Crystal  Symmetry  Theory  Volume per atom [A^3/atom]
F4 K3 O2 Sn1 Tl1  Aea2  r²SCAN+rVV10  17
CuMn2AlO6  C2/c  r²SCAN+U  11